Computed values

oxygen interstitial defect in a-Ga-Zn-O, Ga/Zn = 1/2, averaged over sites by r2SCAN + transition-state theory (remark: a learned potential made the glass; not checked against measurements; it may sooner change its charge at most sites; a lower hop is often missed) -> log10 of the lowest-barrier hop's rate per second (charge 0, the O-O bond passes to another pair of O, at 100 °C) -1.4, log10 of the lowest-barrier hop's rate per second (charge 0, the O-O bond passes to another pair of O, at 250 °C) 2.7, log10 of the lowest-barrier hop's rate per second (charge 0, the O-O bond passes to another pair of O, at 400 °C) 5.0
interstitial O in amorphous InGaZnO4, mean over sites by DD-PBE0 + transition-state theory with r2SCAN prefactors (remark: a learned potential made the glass; not checked against measurements; it may sooner change its charge at most sites; a lower hop is often missed) -> log10 of the lowest-barrier hop's rate per second (charge 0, the O-O bond passes to another pair of O, at 100 °C) -5.6, log10 of the lowest-barrier hop's rate per second (charge 0, the O-O bond passes to another pair of O, at 250 °C) -0.3, log10 of the lowest-barrier hop's rate per second (charge 0, the O-O bond passes to another pair of O, at 400 °C) 2.7
interstitial H in amorphous In-Y oxide (In:Y = 5:1), mean over sites by r2SCAN + transition-state theory (remark: a learned potential made the glass; not checked against measurements; in r2SCAN it would probably ionise first at some sites) -> log10 of the lowest-barrier hop's rate per second (charge -1, H moves among the metals, at 100 °C) 2.1, log10 of the lowest-barrier hop's rate per second (charge -1, H moves among the metals, at 250 °C) 5.2, log10 of the lowest-barrier hop's rate per second (charge -1, H moves among the metals, at 400 °C) 6.9
an O vacancy holding two H in amorphous Ga-Zn oxide (Ga:Zn = 1:5), mean over sites by HISS + transition-state theory with r2SCAN prefactors (remark: a learned potential made the glass; not checked against measurements) -> log10 of the lowest-barrier hop's rate per second (charge 0, H moves among the metals, at 100 °C) 1.8, log10 of the lowest-barrier hop's rate per second (charge 0, H moves among the metals, at 250 °C) 5.1, log10 of the lowest-barrier hop's rate per second (charge 0, H moves among the metals, at 400 °C) 7.0
V_O defect in amorphous Ga-Sn oxide, Ga/Sn = 1/1, averaged over sites by HISS + transition-state theory with r2SCAN prefactors (remark: a learned potential made the glass; not checked against measurements) -> log10 of the lowest-barrier hop's rate per second (charge +2, the vacancy moves, at 100 °C) 2.0, log10 of the lowest-barrier hop's rate per second (charge +2, the vacancy moves, at 250 °C) 5.1, log10 of the lowest-barrier hop's rate per second (charge +2, the vacancy moves, at 400 °C) 6.9